formula	space group	method	L* value	a*	CIELAB b*	chroma in the CIE L*a*b* colour space
YScCu4	F-43m, no. 216	DFT-r2SCAN	77	2	0.00	2
BaIn2Ge	Cmcm, no. 63	DFT-r2SCAN	80	0.00	1	1
Sc5HfAs6	C2/m, no. 12	DFT-r2SCAN	71	-1	1	2
V5Cr4Au	P4/mmm, no. 123	DFT-r2SCAN	79	-2	-4	5
Sc2Ir5B4	Fmmm, no. 69	DFT-r2SCAN	77	1	3	3
LaPdAuSn2	P21/m, no. 11	DFT-r2SCAN	77	1	6	6
cubic antiperovskite manganese copper nitride	-	DFT-r2SCAN	74	-3	7	8
Eu5Sn2As6	Pbam	r2SCAN+rVV10	66	1	-4	4
RhPdAl	I4mm, no. 107	DFT-r2SCAN	83	-3	11	12
TiMnPt6	P4/mmm, no. 123	DFT-r2SCAN	84	-2	0.00	2
Mg3Cu4	I4/mmm, no. 139	DFT-r2SCAN	87	-3	-3	4
Fe3Co3Ni2	Immm, no. 71	DFT-r2SCAN	79	2	0.00	2
Ca2Ni5C3	P4/mbm, no. 127	DFT-r2SCAN	75	2	6	6
Mg4SnBi	C2/m, no. 12	DFT-r2SCAN	72	1	-9	9
Ti2TaTe6	C2/m, no. 12	r2SCAN+rVV10	63	1	-3	3
Sc8As3Te4S	R-3m	DFT-r2SCAN	63	1	2	2